{"formula": "C15 CaPt2", "xc": "r2SCAN", "ρph(300 K) along the best-conducting direction (r2SCAN) [μΩ·cm]": 24.82, "resistivity anisotropy ρ_max/ρ_min (r2SCAN)": 1, "phonon-limited resistivity at 77 K from the Ziman formula (r2SCAN) [μΩ·cm]": 5.05, "phonon-limited temperature coefficient of resistivity α (r2SCAN, 300 K) [% per K]": 0.35, "Drude relaxation time at room temperature (r2SCAN) [fs]": 8.1, "ħω_p (r²SCAN) [eV]": 4.92}
{"formula": "Ba2 Ca1 H1 O6 Ta1", "sg": "Cm", "xc": "r2SCAN", "r2SCAN electronic dielectric constant": 3.83}
{"formula": "CaZn2P2", "sg": "P-3m1", "xc": "r2SCAN", "maximum eigenvalue of the hole effective-mass tensor [m0]": 0.66, "energy separation between the highest and second-highest valence bands at the VBM k-point [eV]": 0.00, "minimum CB to CB+1 separation ΔE_min around the CBM [eV]": 1.55, "minimum splitting between the top two valence bands near the VBM [eV]": 0.00, "max(⟨me*⟩, ⟨mh*⟩) [m0]": 0.38}
{"formula": "Na1 S2 Sc1", "sg": "Fd-3m", "case": "temperature: 300, bands: hse06, carriers: holes, doping: 19", "xc": "AMSET (r2SCAN's bands fitted to HSE06's, with spin-orbit coupling)", "relative contribution of polar optical phonons to hole scattering in the pure crystal at room temperature [%]": 82, "1/τ_POP (holes, pure crystal, 300 K) [per ps]": 99.1, "p-type Seebeck coefficient S (10¹⁹ cm⁻³, 300 K, AMSET) [μV/K]": 355}
{"formula": "Ca3 Ni2 Se2", "sg": "R-3m", "xc": "r2SCAN", "V/N [Å^3/atom]": 22.2}
{"formula": "disodium dimolybdate", "sg": "P21", "measured": "Na2Mo2O7 (orthorhombic, Cmce): density 3.53 g/cm³", "xc": "r2SCAN+rVV10", "density [g/cm³]": 4.24, "atomization energy per atom [eV atom⁻¹]": 5.29}
{"formula": "Au1 Rb1 Te1", "sg": "Pmma", "xc": "r2SCAN", "calculated minimum direct energy gap [eV]": 1.29}
{"formula": "PtGeSe", "sg": "Pca21", "xc": "r2SCAN+rVV10, averaged at 300 K", "⟨mh*⟩ [m0]": 0.34}
{"formula": "tetragonal lanthanum carbide", "measured": "density 5290 kg/m³, or 5.29 g/cm³ (CaC2 type)", "xc": "r2SCAN", "density [g/cm³]": 5.26, "energy relative to the most stable decomposition products [meV per atom]": -16, "atomization energy per atom [eV atom⁻¹]": 6.71, "D(EF) [per eV per atom]": 0.33}
{"formula": "Au1 I3 Rb1", "sg": "C2/m", "xc": "r2SCAN+rVV10", "average electron effective mass [m0]": 0.24}
{"formula": "F6 Hg3 Sn1", "sg": "R-3", "xc": "r2SCAN with independent particles and HSE06's gap, at 589 nm", "birefringence at 589 nm (if below the direct band gap)": 0.992, "refractive index n at 589 nm (below the direct band gap)": 2.20}
{"formula": "Bi2 Cl4 Hg1 Se2", "sg": "Pnnm", "xc": "r2SCAN, of the electrons alone, at long wavelengths", "refractive index n": 2.484, "optical anisotropy Δn": 0.308}
{"formula": "Pt2 Ta1 Zn1", "sg": "I4/mmm", "xc": "r2SCAN", "V/N [Å^3/atom]": 15.3}
{"formula": "F3 Ga1 H4 N1", "sg": "Fm-3m", "xc": "HSE06", "calculated Eg [eV]": 5.08}
{"formula": "TbCoN2", "sg": "P4/mmm", "xc": "r2SCAN", "V/N [Å^3/atom]": 11.6}
{"formula": "AlHS2", "sg": "Cc", "xc": "time-dependent LDA", "TDDFT principal electron energy-loss peak position [eV]": 18.4}